Simulation summary

transition-state theory on r²SCAN+rVV10 predicts that the reaction aniline → C6H6N* + H* (by C-H scission) on Ru (0001), bare (1.01 nm² surface unit cell, gas-phase pressure of 10 Pa) (remark: this method missed its lab check on sticking probabilities) has a log10 of the prefactor of the reaction from the adsorbed state in s⁻¹ (250 °C) of 13.1 and a log10 of the rate constant of the reaction from the adsorbed state in s⁻¹ (250 °C) of 5.4.
transition-state theory on r²SCAN+rVV10 predicts that the reaction O-H* + HfCpCl3 → O-HfCl3* + CpH (HfCpCl3 = trichloro(cyclopentadienyl)hafnium) at a full inhibitor layer of bis(dimethylamino)dimethylsilane (bound by SiMe2(NMe2)2 + H* → SiC4H12N* + C2H7N; 2.1 per nm²), less one molecule per cell, on a-SiO<sub>2</sub> (4.1 OH/nm²) (1.45 nm² surface unit cell, gas-phase pressure of 10 Pa) (remark: not checked against measurements; one patch of a glass that a learned potential made; the reference layer relaxed to a lower form; the slab has a lower form; with estimated vibrations) has a log10 of the prefactor of the reaction from the adsorbed state in s⁻¹ (250 °C) of 11.4 and a log10 of the rate constant of the reaction from the adsorbed state in s⁻¹ (250 °C) of -2.8.